DFT results

We ran DFT (r2SCAN) on a Cu-on-Mg substitution (Cu_Mg) (site 3 of 3) in magnesium zinc oxide (Mg2ZnO3) (P-3m1, no. 164) (1-in-16 replacement) and found that its net spin moment of the cell is 1 μB and its largest spin moment on one atom is 0.620 μB.

We ran DFT (PBE) on potassium sodium chloride (K2NaCl3) (P-3m1, no. 164) and found that its lattice constant a is 4.321 Å and its lattice constant c is 10.69 Å.

When a Te-on-Se substitution (Te_Se) (5-fold site) in Sb4S3Se3 (Pmc21, no. 26) (1-in-12 replacement) is calculated with PBE+D3(BJ), the lattice constant a is 3.927 Å, the lattice constant b is 11.17 Å, the lattice constant c is 11.33 Å, the mean distance from the doped site to its 5 nearest neighbours is 3.084 Å and the change in volume per atom is 0.822 %.

When a sheet of 1T-VTe2 (1L) is calculated with MACE-MPA-0 (machine-learned potential) (remark: doubtful: it includes the strain energy of another functional's geometry), the formation energy is -0.3 eV per atom.

When the (11-20) AlBNP surface (P3m1, no. 156) (9.5 Å thick layer) is calculated with DFT (PBE), the ionization energy is 5.0 eV.

When the (110) chalcopyrite CdGeAs2 surface (8.4 Å thick layer) is calculated with DFT-LDA, the surface energy is 0.7 J/m².

We ran DFT-LDA on cobalt magnesium oxide (CoMg4O5) (Immm, no. 71) (remark: doubtful: it includes the strain energy of another functional's geometry) and found that its formation energy is -2.6 eV per atom.

We ran DFT (PBE) on Cl substituting for O in MnO (R-3m) (1 in 14) (remark: doubtful) and found that its net spin moment of the cell is 0.007 μB and its largest spin moment on one atom is 4.010 μB.

When C substituting for N (site 2 of 3) in Ti5NbN6 (P-3m1) (16.7% C) is calculated with DFT (r2SCAN), the lattice constant a is 3.028 Å, the lattice constant c is 14.87 Å, the mean distance from the doped site to its 6 nearest neighbours is 2.145 Å and the change in volume per atom is 1.122 %.

We ran MACE-MPA-0+D3(BJ) (machine-learned potential) on a neutral Te-on-Se antisite (site 3 of 3) in Mo2Se3Te (P3m1) (24-atom cell, from the pure elements) and found that its formation energy is 0.7 eV.

We ran revPBE on P substituting for Si (next to 1 Ge and 3 Si) in SiGe (R3m) (under +0.5% of biaxial strain in the (0001) plane ({111} on the underlying cubic axes), 25% P) and found that its computed gap between filled and empty levels is 0.000 eV.

We ran PET-OMat-S (machine-learned potential) on a (110)-oriented surface of Nb-Mo compound NbMo (I41/amd, no. 141) (9.0 Å thick layer) and found that its surface energy is 2.4 J/m².

We ran DFT (PBE) on a (010)-oriented surface of tantalum vanadium oxide (TaVO5) (P21/m, no. 11) (5.6 Å thick layer) and found that its computed band gap is 2.1 eV.

When a Sb-on-Se substitution (Sb_Se) (next to 3 Hf) in hafnium zirconium selenide (HfZrSe4) (P-3m1, no. 164) (1-in-16 replacement) is calculated with PBE0, the computed gap between filled and empty levels is 0.000 eV.

When a sheet of SnHfS2Te2 (Pm, no. 6) (1L) is calculated with DFT (PBEsol), the density of states within about 0.2 eV of the Fermi level is 0.237 states/eV per atom.

We ran DFT (PBEsol) on a (001) film of Co-Al compound CoAl (with a thickness of about 12 Å, orientation given in the ordered crystal's own axes) and found that its density of states within about 0.2 eV of the Fermi level is 0.858 states/eV per atom, its spin polarisation near the Fermi level is -23.49 % and its largest spin moment on one atom is 0.528 μB.

When a neutral Bi vacancy in Na3BiO4 (P2/c) (32-atom cell, from the pure elements) is calculated with DFT-LDA (remark: doubtful: it includes the strain energy of another functional's geometry), the formation energy is 11.6 eV.

We ran DFT (PBEsol) on a neutral O-site vacancy (V_O) (next to 1 Hf and 2 Sn) in hafnium tin oxide (HfSnO4) (Cmmm, no. 65) (+3% biaxial strain in the (001) plane ({001} in the parent tetragonal cell), 24-atom supercell) and found that its mean outward shift of the defect site's first shell of neighbours is -0.024 Å and its largest shift of a host atom is 0.158 Å.

We ran PET-OMAD-S (machine-learned potential) on a neutral Si-site vacancy (V_Si) (site 4 of 7) in PdPt7GeSi7 (Pm, no. 6) (32-atom supercell, referenced to the pure elements) and found that its formation energy is 1.4 eV.

We ran PET-MAD-S 1.6 (machine-learned potential) on IrSbS (Pmn21, no. 31) and found that its shear modulus (Hill average) is 78.84 GPa, its Young's modulus (Hill average) is 196.1 GPa, its Poisson's ratio (Hill average) is 0.243, its longitudinal speed of sound in a polycrystal is 4.865 km/s, its transverse speed of sound in a polycrystal is 2.833 km/s and its elastic Debye temperature is 347.6 K.

We ran DFT-LDA on the (100) Cd2SSe surface (P4/nmm, no. 129) (4.0 Å thick layer) and found that its ionization energy is 5.4 eV.

When tin silicide (SnSi2) (I-4m2, no. 119) is calculated with DFT-LDA, the computed band gap is 0.2 eV.

When iron platinum arsenide (FePtAs) (P-62m, no. 189) is calculated with DFT (r2SCAN) (remark: doubtful: it includes the strain energy of another functional's geometry), the formation energy is 0.0 eV per atom.

When the (11-20) GeSiCSn surface (P3m1, no. 156) (7.4 Å thick layer) is calculated with SevenNet-0 (machine-learned potential), the surface energy is 0.7 J/m².